First-principles data

Compound; Symmetry; Case; Method; Result
VOF3; P21/c; +1.5% biaxial strain in the (010) plane; PBE+D3(BJ); "longest V–neighbour distance in the first coordination sphere 1.887 Å; out-of-plane strain normal to (010) -0.920 %"
monoclinic NbWV₂O₈; P2/m, no. 10; +2% uniaxial strain along [100]; DFT-PBE; "longest V–neighbour distance in the first coordination sphere 2.029 Å; mean transverse normal strain -0.775 %"